{"formula": "amorphous Al0.78Si0.16B0.06O0.874N0.471", "xc": "r2SCAN+rVV10", "remark": "a learned potential made the glass", "mass per unit volume [g/cm^3]": 3.026, "elastic modulus [GPa]": 176.075, "average cation coordination": 4.257, "mean bond length [angstrom]": 1.800, "formation energy [eV per atom]": -2.418}
{"formula": "amorphous Ge63Nb29Ti8 oxide", "xc": "r2SCAN+rVV10", "remark": "a learned potential made the glass; the cells have voids", "optical dielectric constant": 3.20, "ε_static": 9.17}